Calculated properties

According to r²SCAN, the (110) surface of VMo (space group Pm-3m) (12.9 Å film) has a surface energy γ of 2.88 J m⁻².

According to HISS, the neutral Te_i defect in rhombohedral Cd5MgTe6 (space group R3, no. 146) (simulation box of 24 atoms) has a computed maximum gap around the Fermi energy of 1.254 eV and a computed energy of the lowest unoccupied state relative to the highest occupied state of 1.254 eV.

At the PBEsol level, the neutral V_O defect in trigonal OsCoAcO6 (space group P312, no. 149) (27-atom supercell, referenced to the pure elements) (remark: doubtful) shows a defect formation enthalpy ΔHf of 3.23 eV.

According to HSE06, cubic GaNi2Sc (space group Fm-3m, no. 225) has a DOS near EF (about ±0.4 eV) of 0.456 states/eV per atom.

According to HISS, La2Ag2Sn3 (space group P21/m) has a DOS near EF (about ±0.4 eV) of 0.230 states/eV per atom.

According to rev-vdW-DF2, the Bi_Te defect (site 1 of 2) in triclinic Pt5S2Se6Te2 (space group P1, no. 1) (sublattice concentration 1/4) has a DOS near EF (about ±0.4 eV) of 0.264 states/eV per atom.

At the r2SCAN+rVV10 level, a trigonal Ni7Fe2(0001) slab (space group P-31m, no. 162) (d_slab = 6.0 Å) (remark: doubtful: it includes the strain energy of another functional's geometry) shows a surface energy γ of 2.31 J m⁻².

At the PBEsol level, the (11-20) surface of Y4SeS2 (space group R-3m) (3.8 Å film) shows a work function φ of 2.96 eV.